Calculated properties

crystal	space group	case	method	remark	result
amorphous InGaZnO₄	-	In atom (bonded to 5 O; to 6 O without the defect; 2.51 Å from the defect) at an O vacancy (charge +2; the missing O was bonded to 3 In and 1 Zn; nearest metals In at 2.2 Å, In at 2.4 Å, Zn at 2.5 Å, In at 2.5 Å and Zn at 3.1 Å)	DFT-r2SCAN	such values missed their lab check, which had only other elements; a learned potential made the glass	C_Q(¹¹⁵In) 261 MHz; asymmetry η_Q of the quadrupole coupling tensor 0.60
4H-silicon carbide	P6₃mc, hexagonal	aluminum incorporated on the carbon sublattice, on the 2b site with 4 Si neighbours at a mean 1.88 Å	DFT-r2SCAN	this charge state isn't settled	nearest-neighbour Al–Si distance, charge state +2 2.25 angstrom; magnitude of the Al displacement from its lattice site for defect charge +2 0.01 angstrom; nearest-neighbour Al–Si distance, charge state +1 2.17 angstrom; magnitude of the Al displacement from its lattice site for defect charge +1 0.06 angstrom; nearest-neighbour Al–Si distance, charge state -1 2.16 angstrom; magnitude of the Al displacement from its lattice site for defect charge -1 0.01 angstrom
bare W(110)	-	reaction [S]* + Ru(EtCp)2 → EtCp* + [S]Ru(EtCp)* (Ru(EtCp)2 = bis(ethylcyclopentadienyl)ruthenium) at a full inhibitor layer of butanethiol (bound by BuSH → C4H9* + S* + ½ H2; 2.7 per nm²), 1.48 nm² cell, gas at 10 Pa	transition-state theory on r2SCAN+rVV10	not checked against measurements; a product has no bond to the surface, and might desorb; an unconfirmed saddle; the product can fall back, so it assumes a further step that takes 1 s; the separated products may be too high; with estimated vibrations	log10 of the site-normalised net rate (s⁻¹) at 150 °C, parallel reactions not considered -30.8; log10 of the site-normalised net rate (s⁻¹) at 250 °C, parallel reactions not considered -27.8; log10 of the site-normalised net rate (s⁻¹) at 350 °C, parallel reactions not considered -25.7
Sc-doped monoclinic ZrO₂ (P21/c) with 6.25% of cation sites doped, charge-compensating O vacancies on 1.56% of O sites and uncompensated O vacancies on a further 3.12%	-	stress-free, one quasi-random Zr30Sc2O61 cell	DFT-PBEsol	not checked against measurements	mean static dielectric constant at fixed strain 21.0; mean optical dielectric constant 6.09; minimum principal value of the static relative permittivity tensor at fixed strain 17.7; middle principal static relative permittivity at fixed strain 21.9; largest principal static ε_r at constant strain 23.4